Calculations on Hg₃MoTe₂F₆ in C2/m with hybrid DFT (HSE06) yield a computed energy band gap of 1.88 eV.